DFT results

crystal & space group & method & remark & result \\
\hline
Y3RhIn3Ge2 & P-62m & r2SCAN meta-GGA & - & elastic constant (C11) 155 GPa; elastic constant (C12) 51.7 GPa; elastic constant (C13) 60.1 GPa; elastic constant (C33) 158 GPa; elastic constant (C44) 74.8 GPa \\
WOs$_{3}$ & No. 194 & r2SCAN meta-GGA & - & formation energy -0.05 eV per atom \\
Zr$_{2}$CuAl$_{3}$ & No. 194 & r2SCAN meta-GGA & - & states at the Fermi level per eV per atom of its element (Zr 4d) 0.96; states at the Fermi level per eV per atom of its element (Cu 3d) 0.12; states at the Fermi level per eV per atom of its element (Al 3p) 0.17 \\
Sc$_{4}$CuC$_{2}$ & No. 63 & r2SCAN meta-GGA & - & net magnetic moment 0.00 μB per atom \\
SrPtAu$_{11}$ & No. 12 & r2SCAN meta-GGA & - & mean Bader charge (Sr) 1.53 e; mean Bader charge (Pt) -0.22 e; mean Bader charge (Au) -0.12 e \\
CrNi5Pt2 & Pbam & r2SCAN meta-GGA & - & mean Bader charge (Cr) 1.01 e; mean Bader charge (Ni) 0.13 e; mean Bader charge (Pt) -0.84 e \\
Zr6NiSb2 & P-62m & r2SCAN meta-GGA & - & unscreened plasma energy of free electrons 3.09 eV; least unscreened plasma energy over polarisations 1.66 eV; lowest plasmon 16.98 eV; sunlight absorbed by an opaque piece 45 %; daylight through a 10 nm film 25 %; width of hyperbolic range 0.00 eV \\
BaSrCa$_{2}$Rh & No. 123 & r2SCAN meta-GGA & - & formation energy -0.16 eV per atom \\
CsTlMoBr$_{6}$ & No. 163 & r2SCAN+U+rVV10 & - & hole mass (in the ab plane) 8.4 m_e \\
YMgRu & No. 189 & r2SCAN meta-GGA & - & states at the Fermi level per eV per atom of its element (Y 4d) 0.47; states at the Fermi level per eV per atom of its element (Ru 4d) 0.77 \\
Pr$_{6}$Fe$_{13}$Bi & No. 140 & r2SCAN meta-GGA & - & volume 20.0 Å³ per atom \\
LiAcSi & P63/mmc & HSE06 hybrid DFT & - & calculated band gap 0.00 eV \\
K$_{3}$H$_{2}$Br & No. 164 & r2SCAN+rVV10 & - & volume 26.6 Å³ per atom \\
VCoAs & No. 189 & r2SCAN meta-GGA & - & nearest neighbours (Co–As) 2.32 Å; nearest neighbours (V–As) 2.50 Å \\
BaAl$_{5}$ & No. 191 & r2SCAN meta-GGA & - & permittivity at 633 nm (ε1) -9.1; permittivity at 633 nm (ε2) 28 \\
BaEuAg$_{2}$P$_{2}$ & No. 164 & r2SCAN meta-GGA & - & formation energy -0.89 eV per atom \\
Ca$_{2}$PdGe$_{3}$ & No. 69 & r2SCAN meta-GGA & - & absorption of a small sphere in water (400 to 700 nm) 13 μm²/μm³; absorption of a small sphere in water (700 to 1350 nm) 8.4 μm²/μm³ \\
PaCl$_{3}$ & No. 63 & r2SCAN+rVV10 & - & calculated band gap 0.55 eV \\
YMg$_{2}$Pd$_{4}$Zn & No. 166 & r2SCAN meta-GGA & - & width of hyperbolic range 0.00 eV; mean interband ε2 from 800 to 2500 nm 24 \\
Y$_{3}$MgAu$_{2}$ & No. 123 & r2SCAN meta-GGA & - & field gradient Vzz (Mg) 0.28 ×10²¹ V/m²; field gradient's asymmetry (Mg) 0.00; quadrupole coupling size (Mg) 1.35 MHz; highest NQR line (Mg) 0.405 MHz \\
CsBaMn$_{2}$I$_{8}$ & No. 147 & r2SCAN+U+rVV10 & - & mean Bader basin volume (Cs) 44.8 Å³; mean Bader basin volume (Ba) 30.1 Å³; mean Bader basin volume (Mn) 16.0 Å³; mean Bader basin volume (I) 53.9 Å³ \\
SrLa$_{2}$Zn$_{9}$ & No. 166 & r2SCAN meta-GGA & - & states at the Fermi level per eV per atom of its element (Sr 4d) 0.73; states at the Fermi level per eV per atom of its element (La 5d) 1.18; states at the Fermi level per eV per atom of its element (La 4f) 0.14; states at the Fermi level per eV per atom of its element (Zn 3d) 0.011 \\
TaMnAl$_{2}$ & No. 99 & r2SCAN meta-GGA & - & electrons per atom (filled shells, Ta 5d) 4.1; band centre from the Fermi level (filled shells, Ta 5d) -2.39 eV; electrons per atom (filled shells, Mn 3d) 6.0; band centre from the Fermi level (filled shells, Mn 3d) -1.55 eV; electrons per atom (filled shells, Al 3p) 2.2; band centre from the Fermi level (filled shells, Al 3p) -3.80 eV \\
PSeCl & No. 12 & r2SCAN+rVV10 & - & mean electron effective mass 0.34 electron masses \\
cubic Pr$_{2}$O$_{3}$ & - & r2SCAN shifted to the HSE06 gap & 4f levels left out & refractive index at long wavelengths 1.95; electronic permittivity 3.81; refractive index at 589 nm 1.99; Abbe number 36; onset of direct absorption at 1 per μm 5.12 eV; calculated onset above band gap 0.08 eV \\
La$_{2}$PdCu$_{2}$ & No. 12 & r2SCAN meta-GGA & - & colour CIELAB (L*) 75; colour CIELAB (a*) 7; colour CIELAB (b*) 7; colour CIELAB (C*) 9 \\
BiScS2 & C2/c & r2SCAN+rVV10 & - & colour CIELAB (L*) 69; colour CIELAB (a*) -5; colour CIELAB (b*) 9; colour CIELAB (C*) 11 \\
MgZrNi$_{2}$Sb$_{2}$ & No. 122 & r2SCAN meta-GGA & - & mean Bader basin volume (Mg) 6.0 Å³; mean Bader basin volume (Zr) 14.7 Å³; mean Bader basin volume (Ni) 17.1 Å³; mean Bader basin volume (Sb) 28.7 Å³ \\
RbYF$_{4}$ & No. 63 & r2SCAN meta-GGA & - & electrons per atom (filled shells, Rb 4p) 6.0; band centre from the valence band top (filled shells, Rb 4p) -6.55 eV; electrons per atom (filled shells, Y 4d) 1.0; band centre from the valence band top (filled shells, Y 4d) -1.92 eV; electrons per atom (filled shells, F 2p) 5.6; band centre from the valence band top (filled shells, F 2p) -1.12 eV \\
Sc$_{4}$IrPd$_{2}$Sn & No. 166 & r2SCAN meta-GGA & - & volume 18.7 Å³ per atom \\
C$_{6}$H$_{6}$ & No. 61 & r2SCAN + SOC & - & valence spin splitting 0.00 meV; valence spin splitting coefficient α 0.00 eV Å; conduction spin splitting 0.00 meV; conduction spin splitting coefficient α 0.00 eV Å \\
Mg$_{2}$Ag$_{2}$Zn$_{15}$ & No. 166 & r2SCAN meta-GGA & - & unscreened plasma energy of free electrons 5.74 eV; least unscreened plasma energy over polarisations 5.65 eV; lowest plasmon 11.26 eV; plasmonic quality −ε1/ε2 at 633 nm 0.50; sunlight absorbed by an opaque piece 22 %; daylight through a 10 nm film 11 % \\